aluminium arsenide (AlAs), Cr-for-Al substitution (Cr_Al), charge -1, 4 unpaired electrons by r2SCAN => on-site force constant of Cr (softest direction) 6.8 eV/Å², on-site force constant of Cr (intermediate direction) 9.0 eV/Å², on-site force constant of Cr (stiffest direction) 9.0 eV/Å²